DFT results

(-111) face of bare monoclinic HfO<sub>2</sub>, ordered monolayer of the carboxylic acid C3H6O2 (R-COOH → RCOO* + H*, R = ethyl, H* on a surface anion)
functional: BEEF-vdW on rev-vdW-DF2 geometries
remark: this kind of calculation missed its lab check
most favorable packing density by energy per molecule (2.29 or 4.58): 2.29 molecules/nm²

reduced-density amorphous InGaZnO<sub>4</sub> (ρ = 5.53 g cm⁻³), Ga atom (bonded to 4 O at 1.81 to 1.91 Å), quenched structure 6, no defects
functional: HSE06 on r²SCAN geometries
remark: such values missed their lab check; a learned potential made the glass
⁷¹Ga quadrupole coupling constant (C_Q): 15.3 MHz

bare W(110) surface, reaction Hf(NMe2)4 → C8H23HfN4* + H* (by C-H scission; Hf(NMe2)4 = tetrakis(dimethylamido)hafnium) at a full inhibitor layer of ethanol (bound by EtOH → C2H5O* + ½ H2; 6.7 per nm²), A = 1.48 nm², P = 10 Pa
functional: transition-state theory on rev-vdW-DF2//r²SCAN+rVV10
remark: not checked against measurements; an unconfirmed saddle; the inhibitors move aside, over an unknown barrier; with estimated vibrations
Arrhenius parameter E<sub>a</sub> for the rate constant from the adsorbed state at 250 °C: 2.17 eV
log10 of the surface reaction rate constant relative to the adsorbed state, k in s⁻¹, T = 250 °C: -12.4
log10 of the reactive uptake coefficient at 250 °C: -26.7

tetragonal (P42/nmc) Hf<sub>0.5</sub>Zr<sub>0.5</sub>O<sub>2</sub> co-doped with Y on 3.12% and Gd on 3.12% of the cation sites, with compensating vacancies on 1.56% of the O sites, zero stress, one Hf<sub>15</sub>Zr<sub>15</sub>YGdO<sub>63</sub> special quasirandom structure (SQS)
functional: LDA
remark: not checked against measurements
shortest axis of the pseudocubic unit cell: 5.034 Å
intermediate pseudocubic lattice parameter: 5.047 Å
longest edge of the pseudocubic cell: 5.090 Å